Simulation summary

According to DFT-PBEsol, a (100) slab of MgK₂H₃F in Immm, #71 (film 9.9 angstroms in thickness) has a valence band maximum below the vacuum level of 4.12 eV. At the DFT-r2SCAN level, Ba2TiSnS6 in P4mm shows a cell parameter a of 4.748 Å, a unit-cell edge length c of 5.724 Å, a theoretical density of 4.076 g/cm3, a ⟨d_NN⟩ of 2.522 Å, an average nearest-neighbor distance around Ti (CN = 6) of 2.571 Å and an average nearest-neighbor distance around Sn (CN = 6) of 2.636 Å. According to BEEF-vdW, Sr2TeH2 in C2/m (remark: doubtful) has an effective mass of electrons of 0.40 m0. According to DFT-r2SCAN, a (100) slab of Y₃Ge₂ in P4/mbm, #127 (film 3.8 angstroms in thickness) has a near-Fermi-level density of states (DOS, window half-width ≈ 0.2 eV) of 1.455 states/eV per atom.